DFT results

a-GaZnO (Ga:Zn = 2:1), Zn atom (bonded to 4 O; 3.69 Å from the defect) at an O vacancy (charge 0; the missing O was bonded to 2 Ga and 1 Zn; nearest metals Ga at 1.5 Å, Ga at 1.6 Å, Zn at 1.6 Å, Zn at 3.7 Å and Ga at 3.8 Å) | LAK on r2SCAN geometries (remark: such values missed their lab check; a learned potential made the glass) | quadrupole coupling C_Q of ⁶⁷Zn: 27.2 MHz